wurtzite-structure AlN with an overall cation-site B fraction of 8.33% and the dopants placed only in every other basal plane, mechanically free, Al₄₄B₄N₄₈ cell, homogeneous polarity inversion along the layered hexagonal pathway; r2SCAN+rVV10 (remark: not checked against measurements); activation barrier for ferroelectric switching 263.9 meV per formula unit; E_reversed − E_initial (dopants fixed in place) 0.0 meV per formula unit
bare C54 TiSi₂(001) surface, reaction [C4H9S]* + Hf(NMe2)4 → NMe2* + [C4H9S]Hf(NMe2)3 (Hf(NMe2)4 = tetrakis(dimethylamido)hafnium) at a full inhibitor layer of butanethiol (bound by BuSH → C4H9S* + H*; 5.1 per nm²), less one molecule per cell,, A = 1.57 nm², P = 10 Pa; transition-state theory on optB88-vdW//r2SCAN+rVV10 (remark: not checked against measurements; from a constrained structure, not a true saddle; the slab has a lower form; the true top may be higher; with estimated vibrations); Arrhenius parameter Ea for the rate constant from the adsorbed state at 250 °C 2.51 eV; log10 of the rate constant from the adsorbed state in s⁻¹ at 250 °C -16.0; log10 of the reaction probability at 250 °C -26.4
gas-phase dissociation HMe-amd → CH3NCCH3 + NHMe, parent molecule: N,N'-dimethylacetamidine; CCSD(T)//ωB97X-D3(BJ) (remark: not checked against measurements); BDE(0 K) 3.88 eV
non-crystalline Al₂O₃ with 7.2 surface OH groups per square nanometer, reaction C8H17S* + H* → OctSH at a full inhibitor layer of 1-octanethiol (bound by OctSH + OH* → C8H17S* + H2O; 4.5 per nm²), 1.11 nm² of surface per supercell; r2SCAN+rVV10 (remark: one patch of a glass that a learned potential made; the saddle may be that of another motion; the slab has a lower form); dTS(H–S) of the bond formed in the reaction 1.34 Å; O–H separation at the saddle point for the bond that breaks 4.06 Å; S–Al separation at the saddle point for the bond that breaks 2.47 Å; lower limit of the transition-state imaginary frequency 486 cm⁻¹; ZPE contribution to the barrier height -0.07 eV